First-principles data

Formula & Space group & Functional & Result \\
\hline
Sn2Ge4SiC & Fmm2 & r²SCAN & mean distance from Si to its 2 nearest neighbours 2.519 Å \\
SiSTe & P2_1/c & r2SCAN+D3(BJ) & mean distance from Si to its 2 nearest neighbours 2.145 Å \\
ordered Si0.25Ge0.75Cl2 & Pm & HSE06+D3 & mean distance from Si to its 2 nearest neighbours 2.033 Å; mean distance from Ge to its 2 nearest neighbours 2.140 Å \\